Computed values

Task: estimate the r2SCAN+rVV10 result for C16H22N10O10 in P-1.
Answer: G 6.6 GPa, E 17.1 GPa, Poisson ratio 0.30, crystallographic density D_x 1.67 g cm⁻³, hydrostatic bulk modulus 12.9 GPa and universal anisotropy index A^U 4.4

Task: estimate the r²SCAN result for Ag2Sr3Zn2 in C2/m, #12.
Answer: G 11.8 GPa, E 31.5 GPa, Poisson ratio 0.34, crystallographic density D_x 4.94 g cm⁻³, hydrostatic bulk modulus 31.9 GPa and universal anisotropy index A^U 0.29

Q: What does r2SCAN+U give for CoIrO6Zn in P-31c, #163?
A: The G is 67.9 GPa, the E is 178 GPa, the Poisson ratio is 0.31, the crystallographic density D_x is 7.50 g cm⁻³, the hydrostatic bulk modulus is 149 GPa and the universal anisotropy index A^U is 0.69.

Task: estimate the r²SCAN result for Au2PtSc3 in P4/mmm, #123.
Answer: G 41.2 GPa, E 111 GPa, Poisson ratio 0.35, crystallographic density D_x 10.7 g cm⁻³, hydrostatic bulk modulus 127 GPa and universal anisotropy index A^U 0.45

Task: estimate the r²SCAN result for Au3Dy3Sb4 in I-43d, #220.
Answer: G 43.8 GPa, E 113 GPa, Poisson ratio 0.29, crystallographic density D_x 10.8 g cm⁻³, hydrostatic bulk modulus 88.6 GPa and universal anisotropy index A^U 0.01

Q: What does r2SCAN+U give for B4LaMo3O12 in R32, #155?
A: The G is 44.3 GPa, the E is 122 GPa, the Poisson ratio is 0.38, the crystallographic density D_x is 4.86 g cm⁻³, the hydrostatic bulk modulus is 156 GPa and the universal anisotropy index A^U is 4.5.

Task: estimate the r2SCAN+U result for Mo2O13P3 in P-1, #2.
Answer: G 26.2 GPa, E 65.3 GPa, Poisson ratio 0.25, crystallographic density D_x 3.13 g cm⁻³, hydrostatic bulk modulus 23.5 GPa and universal anisotropy index A^U 6.8

Task: estimate the r²SCAN result for Ni2S2Y7 in Imm2, #44.
Answer: G 33.8 GPa, E 85.7 GPa, Poisson ratio 0.27, crystallographic density D_x 5.10 g cm⁻³, hydrostatic bulk modulus 59.7 GPa and universal anisotropy index A^U 0.30

Q: What does r²SCAN give for Al4AuCoY2 in Amm2, #38?
A: The G is 58.1 GPa, the E is 145 GPa, the Poisson ratio is 0.25, the crystallographic density D_x is 6.00 g cm⁻³, the hydrostatic bulk modulus is 93.1 GPa and the universal anisotropy index A^U is 0.58.

Q: What does r²SCAN give for InPdSc4Zn2 in R-3m, #166?
A: The G is 41.6 GPa, the E is 108 GPa, the Poisson ratio is 0.29, the crystallographic density D_x is 5.72 g cm⁻³, the hydrostatic bulk modulus is 87.3 GPa and the universal anisotropy index A^U is 1.0.

Q: What does r²SCAN give for La2Ir4Ga3Sb in P-4m2?
A: The G is 38.1 GPa, the E is 105 GPa, the Poisson ratio is 0.38, the crystallographic density D_x is 11.6 g cm⁻³, the hydrostatic bulk modulus is 144 GPa and the universal anisotropy index A^U is 0.04.

Task: estimate the r²SCAN result for B4CY2 in Immm, #71.
Answer: G 133 GPa, E 314 GPa, Poisson ratio 0.18, crystallographic density D_x 4.75 g cm⁻³, hydrostatic bulk modulus 165 GPa and universal anisotropy index A^U 0.51

Q: What does r²SCAN give for Hf4Ag3Au in P4mm?
A: The G is 57.3 GPa, the E is 150 GPa, the Poisson ratio is 0.31, the crystallographic density D_x is 13.3 g cm⁻³, the hydrostatic bulk modulus is 134 GPa and the universal anisotropy index A^U is 1.1.

Task: estimate the r²SCAN result for AlNb5 in Cmmm, #65.
Answer: G 51.2 GPa, E 139 GPa, Poisson ratio 0.36, crystallographic density D_x 7.71 g cm⁻³, hydrostatic bulk modulus 167 GPa and universal anisotropy index A^U 0.34

Task: estimate the r²SCAN result for As4Rh6Y in P-6m2, #187.
Answer: G 59.9 GPa, E 163 GPa, Poisson ratio 0.36, crystallographic density D_x 9.77 g cm⁻³, hydrostatic bulk modulus 194 GPa and universal anisotropy index A^U 0.36

Q: What does r²SCAN give for Ni6PbY12 in Im-3, #204?
A: The G is 29.3 GPa, the E is 75.5 GPa, the Poisson ratio is 0.29, the crystallographic density D_x is 5.82 g cm⁻³, the hydrostatic bulk modulus is 59.6 GPa and the universal anisotropy index A^U is 0.03.

Task: estimate the r²SCAN result for Ba3Sr13 in Amm2, #38.
Answer: G 6.0 GPa, E 15.3 GPa, Poisson ratio 0.26, crystallographic density D_x 2.81 g cm⁻³, hydrostatic bulk modulus 10.8 GPa and universal anisotropy index A^U 4.3

Task: estimate the r²SCAN result for CClLa2 in R-3m, #166.
Answer: G 34.2 GPa, E 87.9 GPa, Poisson ratio 0.28, crystallographic density D_x 5.70 g cm⁻³, hydrostatic bulk modulus 67.7 GPa and universal anisotropy index A^U 0.85

Task: estimate the r²SCAN result for CaGe2MgNi2 in P-3m1, #164.
Answer: G 49.2 GPa, E 123 GPa, Poisson ratio 0.25, crystallographic density D_x 5.32 g cm⁻³, hydrostatic bulk modulus 80.4 GPa and universal anisotropy index A^U 1.1

Q: What does r²SCAN give for LaSSe in P4/nmm, #129?
A: The G is 37.4 GPa, the E is 96.9 GPa, the Poisson ratio is 0.29, the crystallographic density D_x is 5.71 g cm⁻³, the hydrostatic bulk modulus is 78.1 GPa and the universal anisotropy index A^U is 0.24.

Task: estimate the r²SCAN result for BaCa2O8P2 in R-3, #148.
Answer: G 34.0 GPa, E 90.3 GPa, Poisson ratio 0.33, crystallographic density D_x 4.15 g cm⁻³, hydrostatic bulk modulus 88.3 GPa and universal anisotropy index A^U 2.9

Q: What does r²SCAN give for MgO20Ru4Sr10 in I4/m, #87?
A: The G is 75.2 GPa, the E is 190 GPa, the Poisson ratio is 0.26, the crystallographic density D_x is 5.63 g cm⁻³, the hydrostatic bulk modulus is 134 GPa and the universal anisotropy index A^U is 0.13.

Task: estimate the r²SCAN result for Ag2CuGeS4 in Pmn21, #31.
Answer: G 17.5 GPa, E 48.3 GPa, Poisson ratio 0.38, crystallographic density D_x 4.81 g cm⁻³, hydrostatic bulk modulus 66.5 GPa and universal anisotropy index A^U 0.69

Task: estimate the r²SCAN result for H4Li2NNaO8S2 in C2, #5.
Answer: G 18.7 GPa, E 47.7 GPa, Poisson ratio 0.27, crystallographic density D_x 2.18 g cm⁻³, hydrostatic bulk modulus 34.9 GPa and universal anisotropy index A^U 0.14

Q: What does r²SCAN give for Cu3Ni in Pmmn, #59?
A: The G is 61.5 GPa, the E is 166 GPa, the Poisson ratio is 0.35, the crystallographic density D_x is 9.28 g cm⁻³, the hydrostatic bulk modulus is 179 GPa and the universal anisotropy index A^U is 0.45.

Task: estimate the r²SCAN result for SZr2 in Pnnm, #58.
Answer: G 70.2 GPa, E 180 GPa, Poisson ratio 0.28, crystallographic density D_x 6.36 g cm⁻³, hydrostatic bulk modulus 136 GPa and universal anisotropy index A^U 0.45

Task: estimate the r²SCAN result for CoNi2 in C2/m, #12.
Answer: G 95.8 GPa, E 251 GPa, Poisson ratio 0.31, crystallographic density D_x 9.24 g cm⁻³, hydrostatic bulk modulus 222 GPa and universal anisotropy index A^U 1.8

Task: estimate the r2SCAN+rVV10 result for C6H6AgNO3S in P21/c, #14.
Answer: G 8.1 GPa, E 22.2 GPa, Poisson ratio 0.36, crystallographic density D_x 2.53 g cm⁻³, hydrostatic bulk modulus 25.7 GPa and universal anisotropy index A^U 1.2

Task: estimate the r²SCAN result for Al8Ba3Mg3 in Immm, #71.
Answer: G 34.9 GPa, E 82.7 GPa, Poisson ratio 0.18, crystallographic density D_x 3.27 g cm⁻³, hydrostatic bulk modulus 43.4 GPa and universal anisotropy index A^U 0.45

Task: estimate the r²SCAN result for AuFeHf2 in P4/mmm, #123.
Answer: G 45.9 GPa, E 125 GPa, Poisson ratio 0.36, crystallographic density D_x 14.3 g cm⁻³, hydrostatic bulk modulus 148 GPa and universal anisotropy index A^U 0.14

Task: estimate the r²SCAN result for Na2HP3O9 in P-1.
Answer: G 19.6 GPa, E 49.0 GPa, Poisson ratio 0.25, crystallographic density D_x 2.53 g cm⁻³, hydrostatic bulk modulus 30.3 GPa and universal anisotropy index A^U 1.4

Task: estimate the r²SCAN result for Hf2MnSi2 in P4/mbm, #127.
Answer: G 101 GPa, E 245 GPa, Poisson ratio 0.21, crystallographic density D_x 9.51 g cm⁻³, hydrostatic bulk modulus 141 GPa and universal anisotropy index A^U 0.62